Computed values

| crystal | space group | case | functional | remark | result |
|---|---|---|---|---|---|
| underdense amorphous InGaZnO4 of density 4.75 g/cm³ | - | O atom (of a hydroxyl; neighbours Ga at 1.87 Å (which has 4 O), In at 2.19 Å (6 O), In at 2.60 Å (5 O); H at 0.993 Å; 0.99 Å from the defect) at interstitial H (charge +1; as a hydroxyl; nearest metals Ga at 2.3 Å, Ga at 2.6 Å, In at 2.7 Å, Ga at 2.9 Å and Ga at 3.1 Å) | r2SCAN ΔSCF | a learned potential made the glass; includes a lasting rearrangement of the glass; without the cell's charged background, about 0.2 eV higher per unit of positive charge | oxygen 1s core-level binding energy minus its mean value in the film without defects 1.76 eV |
| α-quartz SiO2 | P3221 | pair made of a Sn-on-Si substitution and F at an interstitial site, charge -1, atom: O with 1 Si at 1.59 Å and 1 Sn at 1.96 Å, 2.0 Å from the defect | r2SCAN ΔSCF | such values missed their lab check | O 1s core-level shift relative to the perfect crystal -2.23 eV; initial-state contribution to the O 1s core-level shift relative to the perfect crystal -1.68 eV; final-state contribution to the O 1s core-level shift relative to the perfect crystal -0.55 eV |
| clean (0001) surface of ruthenium | - | O atom (bonded to H and C) of intact adsorbed HCOOH, surface concentration Γ = 0.99 nm⁻² | RPBE ΔSCF on r2SCAN+rVV10 geometries | not checked against measurements; at best metastable, as a reacted form is lower | O 1s core-electron binding energy shift (ΔCEBE) from the O with bonded neighbours H and C in HCOOH vapour, once the pre-adsorption work function is added to the surface value -2.62 eV |
| amorphous InGaZnO_x (In/Ga/Zn molar ratio 2/2/1) | - | hydroxyl's O at interstitial H (charge -1; with two electrons trapped on metals) | r2SCAN ΔSCF | a learned potential made the glass; without the cell's charged background, about 0.2 eV higher per unit of positive charge; some sites may ionize in a larger cell; some sites aren't minima in HSE06; some sites include a lasting rearrangement of the glass; most sites are probably less stable than at charge +1 | O 1s XPS binding-energy shift from the element's average in the defect-free film (mean over the 6 sites 3-fold coordinated by In) 0.83 eV; average O 1s BE shift for the 4 sites with 1 In and 1 Ga nearest neighbors (vs. the O mean in the defect-free film) 1.30 eV; ΔEB(O 1s) relative to the O average in the defect-free film (mean of the 4 sites coordinated to 1 In, 1 Ga and 1 Zn) 1.25 eV |
| In2O3 in the amorphous phase | - | O atom (neighbours In at 2.14 Å (which has 5 O), In at 2.16 Å (5 O), In at 2.18 Å (6 O), In at 2.24 Å (5 O)), defect-free quenched configuration #1 | LAK ΔSCF on r2SCAN geometries | not checked against measurements; a learned potential made the glass | oxygen 1s core-level binding energy minus its mean value in the film without defects 0.35 eV |
| clean CoSi2(111) surface with Si–Co–Si trilayer termination | - | O atom (bonded to C, and to Si of the surface; accepting an H bond from O) of intact adsorbed acetylacetone (enol), surface concentration Γ = 0.91 nm⁻² | RPBE ΔSCF on r2SCAN+rVV10 geometries | not checked against measurements | core-level O 1s binding-energy shift (relative to O bonded to C in gaseous Hacac, after adding the adsorbate-free surface's work function) -0.85 eV |
| β-Si3N4(0001) with 6.0 NH2 and 6.0 NH per nm² | - | O atom (in a molecule with no bond to the surface; bonded to H and C; donating an H bond to N) of intact adsorbed HCOOH, coverage 0.67 per nm² | PBEsol ΔSCF on r2SCAN+rVV10 geometries | not checked against measurements | O 1s core-electron binding energy shift (ΔCEBE) relative to the O with bonded neighbours H and C in HCOOH vapour -3.68 eV |
| amorphous In-Zn oxide (In:Zn = 1:1) | - | O atom (neighbours Zn at 1.97 Å (which has 3 O), In at 2.12 Å (5 O), In at 2.23 Å (5 O), In at 2.27 Å (6 O); 2.7 Å from the defect) at an O vacancy (charge +2; the missing O was bonded to 2 In and 2 Zn; nearest metals Zn at 2.3 Å, In at 2.5 Å, In at 2.7 Å, Zn at 3.1 Å and Zn at 3.2 Å) | LAK ΔSCF on r2SCAN geometries | not checked against measurements; a learned potential made the glass; without the cell's charged background, about 0.2 eV higher per unit of positive charge | oxygen 1s core-level binding energy minus its mean value in the film without defects 0.40 eV |